DFT results

α-cristobalite SiO2(101) with 4.9 single silanols per nm², intact adsorbed Al2Me6, coverage 0.61 per nm² | r²SCAN on r²SCAN+rVV10 geometries (remark: partly dissociated, with a bond stretched by over 18%) | adsorbate-induced VL shift vs. the surface before adsorption 0.11 eV